r2SCAN+rVV10 predicts that monoclinic In(NH3)(NH2)F2 (#14) has an energy above hull of 0.0 meV/atom, a cohesive energy of 3.68 eV/atom and a density of 3.52 g/cm³.